Ca2Rh4NiB4 (Fmmm), Au substituting for Rh (site 1 of 2), 1 in 12 by PBEsol -> substitution energy 1.58 eV
Al₆C₃N₂ (R-3m), boron-on-carbon substitution (4-fold site), substitution level 1/12 by PBEsol (remark: doubtful: it includes the strain energy of another functional's geometry) -> substitution energy 2.10 eV
VHf2NbC4 (P-1), Cl substituting for C (next to 3 Hf, 1 Nb and 2 V), 1 in 16 by r2SCAN+SOC (remark: doubtful: it includes the strain energy of another functional's geometry) -> substitution energy 0.18 eV
TiPt₄S₃Se₇ (P3m1), phosphorus-on-sulfur substitution (site 1 of 3), substitution level 1/9 by rVV10 -> substitution energy 0.49 eV
WV₂O₆ (P4₂/mnm), iridium-on-vanadium substitution, substitution level 1/8 by SCAN+rVV10 (remark: doubtful: it includes the strain energy of another functional's geometry) -> substitution energy 5.45 eV
MgCd₃Hg₂Te₆ (C2), indium-on-mercury substitution (site 2 of 2), substitution level 1/6 by PBEsol+D3(BJ) (remark: doubtful: it includes the strain energy of another functional's geometry) -> substitution energy 0.39 eV
cubic perovskite BaMoO₃, potassium-on-barium substitution, substitution level 1/8 by r2SCAN (remark: doubtful) -> substitution energy 1.72 eV
CdO (P3m1), Zn substituting for Cd (site 2 of 6), 1 in 24 by HSE06 (remark: doubtful: it includes the strain energy of another functional's geometry) -> substitution energy -0.82 eV
YMn₆Ga₂Sn₄ (P6/mmm), cadmium-on-tin substitution (8-fold site), substitution level 1/12 by SevenNet-l3i5 (machine-learned potential) -> substitution energy 0.78 eV
Ni₃Ga₇ (Im-3m), palladium-on-nickel substitution, substitution level 1/12 by MACE-MPA-0 (machine-learned potential) -> substitution energy -0.25 eV
TiGeSe6 (P-1), V substituting for Ti, 1 in 4 by LDA (remark: doubtful: it includes the strain energy of another functional's geometry) -> substitution energy 1.56 eV
silicon monotelluride (SiTe), aluminum-on-silicon substitution in a sheet, substitution level 1/18 by r2SCAN (remark: doubtful) -> substitution energy -0.71 eV
Ba₃PtAs₄ (C2/m), gold-on-platinum substitution, substitution level 1/5 by r2SCAN+rVV10 (remark: doubtful) -> substitution energy 0.85 eV
CdZn3S4 (P-4m2), Sb substituting for Zn (site 1 of 2), 1 in 12 by PBEsol -> substitution energy 3.47 eV
strontium dialuminate (SrAl₄O₇) (C2/c), sodium-on-aluminum substitution (site 1 of 2), substitution level 1/8 by LDA (remark: doubtful: it includes the strain energy of another functional's geometry) -> substitution energy 8.74 eV
Y2BiO2 (I4/mmm), Ta substituting for Bi, 1 in 5 by HSE06 -> substitution energy 4.64 eV